First-principles data

| formula | symmetry | case | theory | remark | ΔE$_{sub}$ [eV] |
|---|---|---|---|---|---|
| GeSi$_7$C$_7$Sn | P3m1, no. 156 | Ga$_{Si}$ center (site 4 of 7), substitution level 1/21 | r²SCAN | - | -0.95 |
| vanadium diboride (VB$_2$) | P$\bar{3}$m1, no. 164 | Te$_{B}$ center, substitution level 1/36 | HSE06 | - | 12.61 |
| L12 Pt$_3$Cr | Pm$\bar{3}$m, no. 221 | Au$_{Pt}$ center, substitution level 1/24 | GAM | doubtful: it includes the strain energy of another functional's geometry | 0.56 |
| hcp cobalt | - | As$_{Co}$ center, substitution level 1/36 | SOGGA | doubtful: it includes the strain energy of another functional's geometry | -0.42 |